Simulation summary

With r2SCAN+SOC, we obtain for a Pt_i⁰ center in Ba2Pt6GaGe in #166 (30 atoms per supercell, pure elements as reference) (remark: doubtful: it includes the strain energy of another functional's geometry) a formation energy of 1.40 eV. With DFT-HSE06, we obtain for a V_Rh⁰ center in Ca2Rh3As in #166 (24 atoms per supercell, pure elements as reference) (remark: doubtful: it includes the strain energy of another functional's geometry) a formation energy of 1.40 eV. With PET-MAD-S 1.6 (machine-learned potential), we obtain for a neutral Al interstitial in Ca2Zn4AlGe3 in P-4m2 (40-atom cell, from the pure elements) (remark: doubtful: a label or description may not fit the structure that was computed) a formation energy of 2.45 eV. With AM05, we obtain for a H_i⁰ center in RbTlS in #160 (36 atoms per supercell, pure elements as reference) (remark: doubtful: it includes the strain energy of another functional's geometry) a formation energy of 1.31 eV. With DFT-HSE06, we obtain for a neutral Al vacancy (site 3 of 3) in In5Al3As8 in Pm (32-atom cell, from the pure elements) (remark: doubtful: it includes the strain energy of another functional's geometry) a formation energy of 4.73 eV. Calculations on a neutral Y-on-Pt antisite in La2YPt2 in P4/mbm (30-atom cell, from the pure elements) with DFT-r2SCAN yield a formation energy of 4.04 eV. With r2SCAN+rVV10, we obtain for a V_Ir⁰ center (site 3 of 3) in Ir3NiSi2 in #115 (24 atoms per supercell, pure elements as reference) a formation energy of 2.00 eV. Calculations on a Hg_i⁰ center in CdHg4Zn3Te8 in #35 (32 atoms per supercell, pure elements as reference) with DFT-r2SCAN (remark: doubtful) yield a formation energy of 1.53 eV. Calculations on a neutral Si vacancy (site 1 of 2) in SnSi2Ge3 in P-4m2 (24-atom cell, from the pure elements) with DFT-r2SCAN yield a formation energy of 2.87 eV. With DFT-r2SCAN, we obtain for a Rh_Ni⁰ center in TaRh2Ni in #123 (32 atoms per supercell, pure elements as reference) a formation energy of -0.32 eV. Calculations on a H_i⁰ center in Sn3Ge3Si in #8 (42 atoms per supercell, pure elements as reference) with rSCAN (remark: doubtful: it includes the strain energy of another functional's geometry) yield a formation energy of 0.84 eV. With r2SCAN+D4, we obtain for a neutral O vacancy (next to 3 Al and 1 Zn) in Zn2InAl3O8 in R-3m (28-atom cell, from the pure elements) a formation energy of 6.56 eV. With MACE-MPA-0 (machine-learned potential), we obtain for an O_i⁰ center in TiNbPdZn in #99 (32 atoms per supercell, pure elements as reference) a formation energy of -3.70 eV. With DFT-PBEsol, we obtain for a V_Se⁰ center (site 3 of 3) in La8Ge3Se5 in #166 (32 atoms per supercell, pure elements as reference) a formation energy of 4.61 eV. With MACE-MPA-0 (machine-learned potential), we obtain for a Zn_Te⁰ center in Zn4S3Te in #115 (32 atoms per supercell, pure elements as reference) a formation energy of 2.22 eV. Calculations on a V_Al⁰ center (next to 3 N) in GaAlNAs in #8 (36 atoms per supercell, pure elements as reference) with DFT-r2SCAN yield a formation energy of 4.68 eV. Calculations on a V_In⁰ center (site 4 of 6) in In6Ga2Te3Se5 in #156 (48 atoms per supercell, pure elements as reference) with PBEsol+D3 (remark: doubtful: it includes the strain energy of another functional's geometry) yield a formation energy of 2.00 eV. With r2SCAN+D3(BJ), we obtain for a neutral Ti-on-I antisite in TiS2I2 in C2/m (30-atom cell, from the pure elements) (remark: doubtful) a formation energy of 1.35 eV. With vdW-DF2, we obtain for a V_Te⁰ center (next to 1 Cd, 1 Hg and 2 Mg) in MgCd2HgTe4 in #6 (32 atoms per supercell, pure elements as reference) (remark: doubtful: it includes the strain energy of another functional's geometry) a formation energy of 1.27 eV. Calculations on a C_i⁰ center in MgY8S4 in #12 (26 atoms per supercell, pure elements as reference) with SG4 (remark: doubtful: it includes the strain energy of another functional's geometry) yield a formation energy of -0.77 eV. With PET-OMat-S (machine-learned potential), we obtain for a V_Cu⁰ center in Y5Co2Cu in #69 (32 atoms per supercell, pure elements as reference) a formation energy of 1.20 eV. With vdW-DF2, we obtain for a neutral Rh-on-Mg antisite (next to 3 Cu) in Ba4Mg2RhCu in P-6m2 (32-atom cell, from the pure elements) (remark: doubtful: it includes the strain energy of another functional's geometry) a formation energy of -0.93 eV. With DFT-PBEsol, we obtain for a neutral Nb-on-Ti antisite (site 2 of 4) in Ti3NbC2N2 in Pm (32-atom cell, from the pure elements) a formation energy of 1.14 eV. With DFT (LDA), we obtain for a V_Se⁰ center (next to 1 Cd and 3 Hg) in BeCdHg6Se8 in #111 (32 atoms per supercell, pure elements as reference) (remark: doubtful: it includes the strain energy of another functional's geometry) a formation energy of 2.06 eV. With PET-OMAD-S (machine-learned potential), we obtain for a V_Ti⁰ center in HfTiN2 in #194 (32 atoms per supercell, pure elements as reference) a formation energy of 3.85 eV. With DFT-HSE06, we obtain for a neutral In vacancy (next to 4 In and 8 Ti) in Ti5In3 in Cmmm (32-atom cell, In-rich) (remark: doubtful: it includes the strain energy of another functional's geometry) a formation energy of 2.23 eV. With r2SCAN+rVV10, we obtain for a neutral Mo vacancy (site 4 of 4) in Mo4STe7 in P1 (24-atom cell, from the pure elements) a formation energy of 3.24 eV. Calculations on a neutral P-on-As antisite (next to 2 Al and 2 In) in In5AlP4As2 in Pm (24-atom cell, from the pure elements) with optPBE-vdW (remark: doubtful: it includes the strain energy of another functional's geometry) yield a formation energy of -0.20 eV. With optB88-vdW, we obtain for an Ir_La⁰ center in La3IrNi2Sn3 in #157 (27 atoms per supercell, pure elements as reference) (remark: doubtful: it includes the strain energy of another functional's geometry) a formation energy of 3.29 eV. With MACE-MPA-0 (machine-learned potential), we obtain for a V_Ca⁰ center (18-fold site) in CaPt5Sb in #2 (42 atoms per supercell, pure elements as reference) a formation energy of 4.09 eV. Calculations on a Se_I⁰ center in Mo3Se3I in #148 (28 atoms per supercell, pure elements as reference) with DFT (LDA) (remark: doubtful: it includes the strain energy of another functional's geometry) yield a formation energy of 0.62 eV. Calculations on a V_F⁰ center (site 1 of 6) in BaRh2F12 in #2 (30 atoms per supercell, pure elements as reference) with SevenNet-0+D3(BJ) (machine-learned potential) yield a formation energy of 1.62 eV.